Re (space group P63/mmc), free-standing 0.97 nm diameter [2-1-10] nanowire, 14 atoms per repeat, 300 K, current along the wire by PBEsol on rescaled r2SCAN geometries (remark: not checked against measurements) → ballistic conductance 13.3 G₀, conductance per unit cross-section in the ballistic limit 1.39 ×10¹⁵ S/m², ballistic conductance per unit area normalised by its bulk value 1.20, conductivity normalised by its bulk value at the same constant τ 1.13